Simulation summary

With mBJ, we obtain for Zn6Te5O (P31m) an electron effective mass m* of 0.19 mₑ.
Calculations on Ge4N4OS (Cm, no. 8) (uniaxial [010] strain of -1%) with DFT (LDA) yield an electron effective mass m* of 0.29 mₑ.